Computed values

We ran r²SCAN+D3(BJ) on Hf1 S3 Se1 Ti1 (Pm, monoclinic) (+1.5% biaxial strain in the (100) plane) and found that its cell volume per atom is 21.9 Å³ per atom. We ran r²SCAN on Cu2 Ge1 Te4 Zn1 (I-42m, tetragonal) (-0.5% biaxial strain in the (110) plane) and found that its cell volume per atom is 27.0 Å³ per atom. We ran MACE-MPA-0 (machine-learned potential) on CuCoSnSe4 (Imma) and found that its cell volume per atom is 21.1 Å³ per atom. We ran HSE on Ir2 Ti2 Y1 (I4/mmm, tetragonal) and found that its cell volume per atom is 19.1 Å³ per atom. We ran r²SCAN on Al4 Fe7 Sn1 (P-3m1, trigonal) (remark: doubtful) and found that its cell volume per atom is 13.1 Å³ per atom. When Pt3Fe2Ni2 (Imm2) (at 15 GPa) is calculated with PET-OMat-S (machine-learned potential), the cell volume per atom is 12.1 Å³ per atom. When Pd3 S1 Se1 Tl2 (R3m, rhombohedral) is calculated with GGA-PBEsol, the cell volume per atom is 19.8 Å³ per atom. We ran r²SCAN+D3(BJ) on kesterite Cu2ZnGeS4 and found that its cell volume per atom is 18.2 Å³ per atom.